DFT results

compound	symmetry	system	functional	remark	result
CoGa2Se4	I-42m, tetragonal	+1.5% biaxial strain in the (001) plane	r²SCAN+rVV10	-	volume 23.6 Å³ per atom
Li2CdSnBr6	R3, rhombohedral	-	r²SCAN+D3(BJ)	-	theoretical smallest direct gap 2.987 eV
Au3Mn2	I4/mmm, tetragonal	-	LDA (VWN)	not the ground state	theoretical band gap 0.00 eV
ZrTiRu	I4mm, tetragonal	-	r2SCAN meta-GGA	-	phonon-limited resistivity at 300 K 33.7 μΩ cm
BaVNiP2	I-4m2, tetragonal	+1.6% biaxial strain in the (110) plane	HSE06 hybrid DFT	-	theoretical band gap 0.00 eV
RhCuAl2	Fm-3m, cubic	-	PET-OMat-S (machine-learned potential)	-	formation energy -0.62 eV per atom
Ir2Rh2Cu	Cm, monoclinic	-	LDA (VWN)	-	density of states within about 0.4 eV of the Fermi level 1.079 states/eV per atom
InAlPAs	P-4m2, tetragonal	-	r2SCAN meta-GGA	-	elastic Debye temperature 346.9 K
Mg8Te7O	P3m1	-	DFT (PBEsol)	-	bulk modulus 40 GPa
half-Heusler TiPdGe	-	-	DFT-LDA	-	formation energy -0.69 eV per atom
Cd6S4SeTe	P3m1, trigonal	-	DFT (PBEsol)	-	formation energy -0.56 eV per atom
zinc-blende CdTe	-	+2.25% shear strain between [110] and [001]	PET-OMAD-S (machine-learned potential)	-	energy relative to the unstrained cell 1.004 meV/atom; shear stress 0.429 GPa